{"compound": "α-As2Te3", "system": "carbon on the tellurium site, Wyckoff letter i, multiplicity 4, bonded to 3 As, mean bond length 2.80 Å", "method": "DD-RSH-CAM", "remark": "this charge state isn't settled", "distance from the C atom to its nearest neighbour, As (charge +4) [Å]": 1.90, "displacement of the C atom from the lattice site (charge +4) [Å]": 4.62, "distance from the C atom to its nearest neighbour, As (charge +2) [Å]": 1.85, "displacement of the C atom from the lattice site (charge +2) [Å]": 2.28, "distance from the C atom to its nearest neighbour, As (charge 0) [Å]": 1.84, "displacement of the C atom from the lattice site (charge 0) [Å]": 2.08}